Relaxed structures from a DFT study of Ni on In's site in InP (F-43m)

They can include metastable forms and reference structures, such as a clean host or a free molecule. Learned potentials proposed many of the starting structures, and made any amorphous part.

A periodic cell (In127NiP128, net moment 3 μB), relaxed in HSE06:
256
Lattice="-11.8044 11.8044 11.8044 11.8044 -11.8044 11.8044 11.8044 11.8044 -11.8044" pbc="T T T"
In 11.806 8.904 -8.904
In 8.904 11.806 -8.904
P 7.376 7.377 -7.377
P 13.269 7.409 -7.409
P 10.331 10.332 -7.383
P 7.409 13.269 -7.409
In 5.9 5.9 -5.9
In 11.804 5.921 -5.921
In 8.855 8.855 -5.907
In 5.921 11.804 -5.921
P 7.37 4.422 -4.422
P 13.278 4.438 -4.438
P 4.422 7.37 -4.422
P 10.327 7.379 -4.428
P 7.379 10.327 -4.428
P 4.438 13.278 -4.438
In 11.805 2.958 -2.958
In 8.85 5.9 -2.952
In 14.756 5.903 -2.954
In 5.9 8.85 -2.952
In 11.804 8.853 -2.951
In 2.958 11.805 -2.958
In 8.853 11.804 -2.95
In 5.903 14.757 -2.954
In 5.891 2.945 -2.945
In 17.712 2.949 -2.949
In 2.945 5.891 -2.945
In 2.949 17.712 -2.949
P 7.377 1.475 -1.475
P 13.278 1.478 -1.478
P 19.188 1.472 -1.472
P 4.394 4.394 -1.465
P 10.328 4.427 -1.477
P 16.232 4.425 -1.477
P 1.475 7.377 -1.475
P 7.365 7.365 -1.473
P 13.281 7.376 -1.475
P 4.427 10.328 -1.477
P 10.325 10.325 -1.473
P 1.478 13.278 -1.478
P 7.376 13.281 -1.475
P 4.425 16.233 -1.477
P 1.472 19.188 -1.472
P 1.341 1.341 -1.341
Ni 0 0 0
In 5.9 0 0
In 11.804 0 0
In 17.708 0 0
In 2.9 2.9 -0.002
In 8.853 2.951 0
In 14.755 2.951 0
In 0 5.9 0
In 5.883 5.883 0.001
In 11.804 5.902 0
In 8.846 8.846 -0.001
In 2.95 8.853 0
In 0 11.804 0
In 5.902 11.804 0
In 2.95 14.755 0
In 0 17.708 0
P 1.341 -1.341 1.341
P -1.342 1.341 1.341
P 7.377 -1.475 1.475
P 13.278 -1.479 1.479
P 19.187 -1.473 1.473
P 4.42 1.472 1.473
P 10.33 1.478 1.479
P 16.231 1.475 1.475
P 1.472 4.421 1.473
P 7.375 4.425 1.477
P 13.279 4.427 1.477
P -1.475 7.377 1.475
P 4.425 7.376 1.477
P 10.327 7.376 1.476
P 1.478 10.33 1.479
P 7.376 10.327 1.476
P -1.479 13.278 1.479
P 4.427 13.28 1.477
P 1.474 16.231 1.475
P -1.473 19.188 1.473
In 5.891 -2.946 2.946
In 17.712 -2.949 2.949
In 2.9 -0.002 2.9
In -0.002 2.9 2.9
In 5.896 2.949 2.949
In 17.717 2.945 2.946
In -2.946 5.891 2.946
In 2.949 5.896 2.949
In -2.949 17.712 2.949
In 2.945 17.717 2.946
In 11.805 -2.958 2.958
In 8.853 0 2.951
In 14.755 0 2.951
In 11.803 2.958 2.958
In 8.851 5.903 2.955
In 14.758 5.9 2.953
In 0 8.853 2.951
In 5.903 8.852 2.955
In 11.804 8.853 2.951
In -2.959 11.805 2.958
In 2.958 11.803 2.958
In 8.853 11.804 2.951
In 0 14.755 2.951
In 5.9 14.758 2.953
P 7.37 -4.422 4.422
P 13.278 -4.439 4.439
P 4.394 -1.465 4.395
P 10.328 -1.477 4.428
P 16.232 -1.477 4.425
P 1.472 1.472 4.421
P 7.375 1.477 4.425
P 13.28 1.477 4.428
P -1.466 4.394 4.395
P 4.427 4.427 4.428
P 10.33 4.438 4.439
P 16.238 4.422 4.422
P -4.423 7.37 4.422
P 1.477 7.376 4.425
P 7.382 7.382 4.434
P 13.281 7.379 4.429
P -1.477 10.328 4.428
P 4.438 10.33 4.439
P 10.329 10.329 4.427
P -4.439 13.278 4.439
P 1.476 13.28 4.428
P 7.379 13.281 4.429
P -1.477 16.233 4.426
P 4.422 16.238 4.422
In 5.9 -5.901 5.901
In 11.804 -5.921 5.921
In 8.85 -2.953 5.901
In 14.756 -2.955 5.904
In 2.945 -2.946 5.892
In 0 0 5.9
In 5.883 0 5.884
In 11.804 0 5.902
In -2.946 2.945 5.892
In 2.949 2.949 5.897
In 8.851 2.954 5.904
In 14.758 2.952 5.901
In -5.901 5.9 5.901
In 0 5.883 5.884
In 5.904 5.904 5.904
In 11.804 5.921 5.921
In -2.953 8.85 5.901
In 2.954 8.852 5.904
In 8.858 8.858 5.913
In -5.921 11.804 5.921
In 0 11.804 5.903
In 5.921 11.804 5.921
In -2.955 14.757 5.904
In 2.952 14.758 5.901
P 7.376 -7.377 7.377
P 13.269 -7.41 7.41
P 4.422 -4.422 7.371
P 10.327 -4.429 7.38
P 1.474 -1.475 7.378
P 7.365 -1.474 7.366
P 13.281 -1.476 7.377
P -1.475 1.475 7.378
P 4.425 1.477 7.376
P 10.327 1.475 7.377
P -4.423 4.422 7.371
P 1.477 4.425 7.376
P 7.382 4.434 7.383
P 13.281 4.428 7.38
P -7.377 7.377 7.377
P -1.474 7.365 7.366
P 4.434 7.382 7.383
P 10.339 7.409 7.41
P -4.429 10.327 7.38
P 1.475 10.327 7.377
P 7.409 10.339 7.41
P -7.41 13.269 7.41
P -1.476 13.281 7.377
P 4.428 13.281 7.38
In 8.846 -0.001 8.847
In -0.001 8.846 8.847
In 11.806 -8.905 8.905
In 8.855 -5.908 8.856
In 5.9 -2.953 8.85
In 11.804 -2.951 8.854
In 2.95 0 8.854
In 0 2.951 8.854
In 5.903 2.954 8.852
In 11.804 2.951 8.854
In -2.953 5.9 8.85
In 2.954 5.903 8.852
In 8.858 5.913 8.859
In -5.908 8.855 8.856
In 5.913 8.858 8.859
In 11.802 8.904 8.905
In -8.905 11.806 8.905
In -2.951 11.804 8.854
In 2.95 11.804 8.854
In 8.904 11.802 8.905
P 10.332 -7.384 10.332
P 7.379 -4.429 10.328
P 4.427 -1.477 10.329
P 10.325 -1.474 10.326
P 1.478 1.478 10.331
P 7.376 1.475 10.328
P -1.477 4.427 10.329
P 4.438 4.438 10.331
P 10.329 4.426 10.33
P -4.429 7.379 10.328
P 1.475 7.376 10.328
P 7.409 7.409 10.34
P -7.384 10.332 10.332
P -1.474 10.325 10.326
P 4.426 10.329 10.33
P 10.463 10.463 10.464
In 8.904 -8.905 11.807
In 5.921 -5.921 11.804
In 2.958 -2.958 11.806
In 8.853 -2.951 11.805
In 0 0 11.805
In 5.902 0 11.805
In -2.959 2.958 11.806
In 2.958 2.958 11.804
In 8.853 2.951 11.805
In -5.922 5.921 11.804
In 0 5.902 11.805
In 5.921 5.921 11.805
In -8.905 8.904 11.807
In -2.951 8.853 11.805
In 2.95 8.853 11.805
In 8.904 8.904 11.803
P 7.409 -7.41 13.27
P 4.438 -4.439 13.278
P 1.478 -1.479 13.278
P 7.376 -1.476 13.282
P -1.479 1.478 13.278
P 4.427 1.477 13.28
P -4.439 4.438 13.278
P 1.476 4.427 13.28
P 7.379 4.428 13.282
P -7.41 7.41 13.27
P -1.476 7.376 13.282
P 4.428 7.379 13.282
In 5.903 -2.954 14.757
In 2.95 0 14.756
In 0 2.951 14.756
In 5.9 2.952 14.759
In -2.955 5.903 14.757
In 2.952 5.9 14.759
P 4.425 -1.477 16.233
P 1.475 1.475 16.231
P -1.477 4.425 16.233
P 4.422 4.422 16.239
In 2.949 -2.949 17.712
In 0 0 17.709
In -2.949 2.949 17.712
In 2.945 2.945 17.718
P 1.472 -1.473 19.188
P -1.473 1.472 19.188

A periodic cell (In127NiP128, charge -1, net moment 2 μB), relaxed in HSE06:
256
Lattice="-11.8044 11.8044 11.8044 11.8044 -11.8044 11.8044 11.8044 11.8044 -11.8044" pbc="T T T"
P 13.122 10.439 -10.439
P 10.434 13.122 -10.435
In 11.817 8.899 -8.898
In 8.894 11.817 -8.895
P 7.377 7.377 -7.377
P 13.268 7.397 -7.396
P 10.324 10.325 -7.38
P 7.394 13.269 -7.395
In 5.903 5.903 -5.903
In 11.807 5.915 -5.914
In 8.856 8.857 -5.907
In 5.913 11.807 -5.913
In 11.802 11.802 -5.916
P 7.379 4.427 -4.427
P 13.279 4.432 -4.432
P 4.426 7.379 -4.427
P 10.329 7.378 -4.427
P 7.378 10.329 -4.426
P 4.431 13.279 -4.431
In 5.898 2.952 -2.952
In 11.805 2.954 -2.954
In 2.952 5.898 -2.952
In 8.854 5.903 -2.952
In 14.759 5.901 -2.952
In 5.903 8.854 -2.952
In 11.807 8.854 -2.954
In 2.953 11.805 -2.954
In 8.854 11.807 -2.953
In 5.901 14.759 -2.952
In 17.72 2.941 -2.941
In 2.941 17.721 -2.941
P 7.374 1.474 -1.474
P 13.28 1.477 -1.477
P 19.195 1.47 -1.47
P 4.425 4.425 -1.474
P 10.328 4.426 -1.474
P 16.234 4.423 -1.476
P 1.474 7.373 -1.474
P 7.377 7.378 -1.474
P 13.281 7.376 -1.475
P 4.425 10.328 -1.474
P 10.329 10.33 -1.475
P 1.476 13.28 -1.477
P 7.376 13.281 -1.475
P 4.423 16.235 -1.476
P 1.47 19.196 -1.47
P 1.426 1.422 -1.424
In 5.885 0.001 -0.001
In 11.803 0.001 -0.001
In 17.72 -0.002 0.002
In 2.925 2.924 -0.034
In 8.848 2.95 0.001
In 20.725 2.877 0.03
In 14.758 2.95 0.002
In 0.001 5.884 -0.001
In 5.899 5.899 -0.001
In 11.804 5.902 0.002
In 2.95 8.848 0.001
In 8.853 8.854 0.001
In 0.001 11.803 -0.001
In 5.902 11.804 0.002
In 2.95 14.759 0.002
In -0.003 17.721 0.002
In 2.877 20.727 0.029
P 7.371 -1.474 1.474
P 13.279 -1.475 1.475
P 19.184 -1.48 1.48
P 4.408 1.473 1.471
P 10.328 1.478 1.479
P 16.234 1.475 1.475
P 1.472 4.407 1.47
P 7.374 4.425 1.48
P 13.28 4.427 1.478
P -1.474 7.371 1.474
P 4.424 7.374 1.48
P 10.328 7.377 1.478
P 1.477 10.328 1.479
P 7.377 10.328 1.479
P -1.475 13.28 1.475
P 4.427 13.28 1.478
P 1.475 16.235 1.475
P -1.48 19.185 1.48
In 5.885 -2.947 2.948
In 17.711 -2.948 2.948
In 2.877 -0.029 2.883
In -0.03 2.877 2.883
In 5.886 2.94 2.942
In 17.72 2.948 2.949
In -2.948 5.886 2.948
In 2.94 5.885 2.942
In -0.001 8.847 2.95
In 0.002 14.758 2.95
In -2.948 17.712 2.948
In 2.947 17.721 2.948
In 11.803 -2.951 2.951
In 8.847 -0.001 2.95
In 14.757 0.002 2.95
In 11.802 2.957 2.958
In 8.85 5.902 2.956
In 14.757 5.903 2.956
In 5.901 8.85 2.956
In 11.803 8.855 2.957
In -2.951 11.803 2.951
In 2.956 11.802 2.958
In 8.854 11.803 2.957
In 5.902 14.757 2.956
P 7.37 -4.423 4.423
P 13.278 -4.427 4.427
P 4.395 -1.462 4.396
P 10.326 -1.476 4.427
P 16.23 -1.475 4.427
P 1.47 1.47 4.413
P 7.373 1.477 4.425
P 13.279 1.477 4.428
P -1.463 4.395 4.396
P 4.424 4.425 4.426
P 10.331 4.437 4.439
P 16.236 4.423 4.424
P -4.423 7.37 4.423
P 1.477 7.372 4.424
P 7.381 7.381 4.435
P 13.281 7.38 4.432
P -1.476 10.326 4.427
P 4.436 10.331 4.439
P 10.33 10.331 4.433
P -4.427 13.279 4.426
P 1.476 13.28 4.428
P 7.38 13.281 4.432
P -1.475 16.231 4.426
P 4.423 16.237 4.424
In 5.903 -5.904 5.904
In 11.805 -5.906 5.906
In 8.849 -2.954 5.903
In 14.756 -2.95 5.902
In 2.947 -2.948 5.888
In 5.881 -0.003 5.882
In 11.802 0 5.903
In -2.949 2.948 5.889
In 2.941 2.941 5.888
In 8.849 2.953 5.902
In 14.756 2.955 5.904
In -5.904 5.903 5.904
In -0.004 5.881 5.882
In 5.9 5.9 5.901
In 11.8 5.923 5.924
In -2.954 8.849 5.903
In 2.952 8.849 5.902
In 8.857 8.857 5.919
In -5.905 11.805 5.905
In 0 11.803 5.902
In 5.922 11.801 5.924
In -2.95 14.756 5.901
In 2.954 14.756 5.903
P 7.378 -7.38 7.38
P 13.278 -7.38 7.38
P 4.423 -4.424 7.372
P 10.324 -4.431 7.38
P 1.475 -1.475 7.374
P 7.365 -1.473 7.368
P 13.278 -1.476 7.379
P -1.475 1.475 7.374
P 4.423 1.476 7.374
P 10.326 1.476 7.378
P -4.424 4.423 7.373
P 1.476 4.423 7.374
P 7.38 4.432 7.381
P 13.28 4.431 7.381
P -7.38 7.378 7.38
P -1.474 7.366 7.368
P 4.432 7.38 7.381
P 10.341 7.409 7.41
P -4.43 10.325 7.38
P 1.476 10.326 7.377
P 7.408 10.342 7.409
P -7.378 13.279 7.378
P -1.476 13.278 7.379
P 4.43 13.281 7.381
In 2.95 -0.002 8.85
In 8.846 -0.003 8.848
In 5.901 2.952 8.85
In 2.952 5.901 8.85
In -0.003 8.847 8.848
In 11.839 -8.882 8.881
In 8.862 -5.919 8.864
In 5.902 -2.956 8.852
In 11.803 -2.956 8.855
In -0.002 2.95 8.85
In 11.802 2.955 8.855
In -2.956 5.902 8.852
In 8.856 5.916 8.857
In -5.918 8.862 8.864
In 5.916 8.856 8.857
In 11.775 8.922 8.928
In -8.878 11.838 8.879
In -2.956 11.804 8.854
In 2.954 11.802 8.854
In 8.921 11.775 8.927
P 10.334 -7.398 10.332
P 7.38 -4.432 10.327
P 4.427 -1.478 10.328
P 10.325 -1.476 10.327
P 1.477 1.477 10.329
P 7.376 1.475 10.328
P -1.478 4.427 10.328
P 4.431 4.432 10.33
P 10.329 4.43 10.33
P -4.432 7.38 10.328
P 1.475 7.376 10.328
P 7.395 7.396 10.34
P -7.396 10.334 10.332
P -1.476 10.326 10.327
P 4.43 10.329 10.33
P 10.436 10.437 10.487
Ni 11.851 -11.752 11.755
In 5.922 -5.924 11.808
In 2.957 -2.958 11.807
In 8.854 -2.957 11.806
In 0.001 0.001 11.806
In 5.902 -0.002 11.805
In -2.958 2.957 11.807
In 2.954 2.954 11.804
In 8.854 2.954 11.802
In -5.924 5.923 11.808
In -0.002 5.902 11.805
In 5.914 5.914 11.801
In -2.957 8.854 11.806
In 2.953 8.854 11.802
In 8.896 8.897 11.792
P 7.408 -7.409 13.267
P 4.436 -4.439 13.278
P 1.477 -1.479 13.281
P 7.377 -1.479 13.281
P -1.479 1.478 13.281
P 4.426 1.474 13.281
P -4.439 4.437 13.278
P 1.474 4.426 13.281
P 7.378 4.427 13.28
P -7.41 7.409 13.267
P -1.479 7.377 13.281
P 4.426 7.378 13.28
In 5.901 -2.956 14.758
In 2.95 -0.001 14.76
In -0.001 2.95 14.76
In 5.903 2.952 14.754
In -2.956 5.901 14.759
In 2.952 5.903 14.755
P 4.425 -1.48 16.235
P 1.474 1.474 16.235
P -1.48 4.424 16.235
P 4.426 4.427 16.23
In 2.94 -2.942 17.723
In 0.001 0.001 17.724
In -2.942 2.94 17.723
In 2.952 2.952 17.711
P 1.473 -1.47 19.201
P -1.471 1.472 19.201

A periodic cell (In127NiP128, net moment 3 μB), relaxed in DD-r2SCAN (10.3% exact exchange):
256
Lattice="-11.784 11.784 11.784 11.784 -11.784 11.784 11.784 11.784 -11.784" pbc="T T T"
In 11.787 8.892 -8.891
In 8.891 11.788 -8.891
P 7.364 7.364 -7.364
P 13.246 7.398 -7.398
P 10.314 10.314 -7.372
P 7.397 13.246 -7.398
In 5.89 5.89 -5.89
In 11.783 5.912 -5.911
In 8.84 8.841 -5.898
In 5.911 11.784 -5.911
P 7.357 4.414 -4.414
P 13.254 4.432 -4.431
P 4.414 7.358 -4.414
P 10.309 7.367 -4.421
P 7.366 10.31 -4.421
P 4.431 13.255 -4.431
In 11.784 2.953 -2.953
In 2.953 11.785 -2.953
In 5.88 2.941 -2.941
In 17.681 2.943 -2.943
In 2.94 5.881 -2.941
In 8.834 5.891 -2.947
In 14.731 5.893 -2.949
In 5.89 8.835 -2.947
In 11.784 8.838 -2.945
In 8.838 11.784 -2.946
In 5.893 14.732 -2.949
In 2.943 17.682 -2.943
P 7.364 1.472 -1.472
P 13.254 1.476 -1.476
P 19.155 1.47 -1.469
P 4.385 4.386 -1.462
P 10.31 4.42 -1.474
P 16.204 4.417 -1.474
P 1.472 7.365 -1.472
P 7.352 7.352 -1.471
P 13.258 7.364 -1.473
P 4.42 10.311 -1.474
P 10.307 10.308 -1.471
P 1.476 13.255 -1.476
P 7.363 13.258 -1.473
P 4.417 16.205 -1.474
P 1.469 19.156 -1.469
P 1.332 1.333 -1.332
Ni -0.001 0 0
In 5.889 0 0
In 11.783 0 0
In 17.678 0 0
In 2.892 2.892 -0.004
In 8.838 2.946 0
In 14.729 2.946 0
In -0.001 5.889 0
In 5.872 5.872 0.001
In 11.783 5.892 0
In 2.945 8.838 0
In 8.83 8.831 -0.001
In -0.001 11.784 0
In 5.891 11.784 0
In 2.945 14.73 0.001
In -0.001 17.679 0
P 1.332 -1.332 1.333
P -1.333 1.332 1.333
P 7.364 -1.472 1.473
P 13.254 -1.476 1.477
P 19.155 -1.47 1.47
P 4.411 1.47 1.47
P 10.312 1.476 1.477
P 16.202 1.472 1.473
P 1.469 4.412 1.47
P 7.362 4.417 1.475
P 13.256 4.42 1.475
P -1.473 7.365 1.473
P 4.417 7.363 1.475
P 10.309 7.364 1.473
P 1.476 10.313 1.477
P 7.363 10.309 1.473
P -1.477 13.255 1.477
P 4.42 13.257 1.475
P 1.472 16.203 1.473
P -1.47 19.156 1.47
In 5.881 -2.941 2.941
In 17.682 -2.943 2.944
In 2.892 -0.004 2.893
In 8.838 0 2.946
In 14.729 0 2.946
In -0.005 2.892 2.892
In 5.885 2.943 2.944
In 17.686 2.941 2.941
In -2.941 5.881 2.941
In 2.943 5.886 2.944
In 8.836 5.893 2.949
In 14.732 5.891 2.948
In -0.001 8.838 2.946
In 5.893 8.836 2.949
In 11.783 8.838 2.946
In 8.838 11.784 2.946
In 0 14.73 2.946
In 5.89 14.733 2.948
In -2.944 17.682 2.944
In 2.94 17.687 2.941
In 11.784 -2.953 2.954
In 11.782 2.953 2.954
In -2.954 11.785 2.954
In 2.953 11.783 2.954
P 7.357 -4.415 4.415
P 13.255 -4.432 4.432
P 4.385 -1.463 4.386
P 10.31 -1.474 4.42
P 16.204 -1.474 4.417
P 1.469 1.47 4.412
P 7.362 1.474 4.418
P 13.256 1.475 4.42
P -1.463 4.386 4.386
P 4.419 4.42 4.42
P 10.312 4.432 4.432
P 16.21 4.414 4.415
P -4.415 7.358 4.415
P 1.474 7.363 4.417
P 7.369 7.369 4.427
P 13.258 7.367 4.421
P -1.475 10.311 4.42
P 4.431 10.313 4.432
P 10.311 10.312 4.419
P -4.432 13.255 4.432
P 1.474 13.257 4.42
P 7.366 13.258 4.421
P -1.475 16.205 4.417
P 4.414 16.21 4.415
In 5.89 -5.89 5.891
In 11.783 -5.912 5.912
In 2.94 -2.941 5.881
In 8.834 -2.948 5.891
In 14.731 -2.949 5.894
In -0.001 0 5.89
In 5.872 0 5.873
In 11.783 0 5.892
In -2.941 2.941 5.881
In 2.943 2.943 5.886
In 8.836 2.949 5.894
In 14.732 2.948 5.891
In -5.891 5.89 5.891
In 0 5.872 5.872
In 5.893 5.894 5.894
In 11.784 5.912 5.912
In -2.948 8.835 5.891
In 2.948 8.836 5.894
In 8.843 8.843 5.903
In -5.912 11.784 5.912
In -0.001 11.784 5.892
In 5.911 11.784 5.912
In -2.95 14.731 5.894
In 2.947 14.733 5.891
P 7.364 -7.364 7.365
P 13.246 -7.398 7.398
P 4.414 -4.415 7.358
P 10.309 -4.421 7.367
P 1.472 -1.472 7.365
P 7.352 -1.471 7.353
P 13.258 -1.473 7.364
P -1.473 1.472 7.365
P 4.417 1.474 7.363
P 10.309 1.473 7.364
P -4.415 4.415 7.358
P 1.474 4.417 7.363
P 7.369 4.426 7.37
P 13.258 4.421 7.367
P -7.365 7.364 7.365
P -1.472 7.352 7.353
P 4.426 7.369 7.37
P 10.321 7.398 7.398
P -4.422 10.31 7.367
P 1.472 10.309 7.364
P 7.397 10.321 7.398
P -7.399 13.246 7.398
P -1.474 13.258 7.364
P 4.42 13.258 7.367
In 8.84 -5.898 8.841
In 5.89 -2.948 8.835
In 11.784 -2.946 8.838
In 2.945 0 8.838
In 8.83 -0.001 8.831
In -0.001 2.946 8.838
In 5.893 2.949 8.837
In 11.783 2.946 8.838
In -2.948 5.891 8.835
In 2.948 5.893 8.837
In 8.843 5.903 8.844
In -5.899 8.841 8.841
In -0.002 8.831 8.831
In 5.902 8.843 8.844
In -2.946 11.784 8.838
In 2.945 11.784 8.838
In 11.787 -8.892 8.892
In 11.779 8.892 8.892
In -8.892 11.788 8.892
In 8.891 11.78 8.892
P 10.314 -7.372 10.315
P 7.366 -4.421 10.31
P 4.419 -1.474 10.311
P 10.307 -1.471 10.308
P 1.476 1.476 10.313
P 7.363 1.473 10.31
P -1.475 4.42 10.311
P 4.431 4.432 10.313
P 10.311 4.419 10.312
P -4.422 7.367 10.31
P 1.472 7.364 10.31
P 7.397 7.398 10.322
P -7.373 10.314 10.315
P -1.472 10.308 10.308
P 4.418 10.312 10.312
P 10.451 10.452 10.452
In 8.891 -8.892 11.788
In 5.911 -5.912 11.784
In 2.953 -2.953 11.785
In 8.838 -2.946 11.784
In -0.001 0 11.784
In 5.891 0 11.784
In 8.838 2.946 11.784
In -2.954 2.953 11.785
In 2.953 2.953 11.783
In -5.912 5.912 11.784
In -0.001 5.892 11.784
In 5.911 5.912 11.785
In -2.946 8.838 11.784
In 2.945 8.838 11.784
In -8.892 8.892 11.788
In 8.891 8.892 11.78
P 7.397 -7.398 13.247
P -7.399 7.398 13.247
P 4.431 -4.432 13.255
P 1.476 -1.476 13.255
P 7.363 -1.473 13.259
P -1.477 1.476 13.255
P 4.419 1.474 13.257
P -4.432 4.432 13.255
P 1.474 4.42 13.257
P 7.366 4.421 13.259
P -1.474 7.364 13.259
P 4.42 7.367 13.259
In 5.893 -2.949 14.732
In 2.945 0 14.73
In 0 2.946 14.73
In 5.89 2.948 14.733
In -2.95 5.893 14.732
In 2.947 5.891 14.733
P 4.417 -1.474 16.205
P 1.472 1.472 16.203
P -1.475 4.417 16.205
P 4.414 4.415 16.211
In 2.943 -2.943 17.682
In -0.001 0 17.679
In -2.944 2.943 17.682
In 2.94 2.941 17.687
P 1.469 -1.47 19.156
P -1.47 1.47 19.156
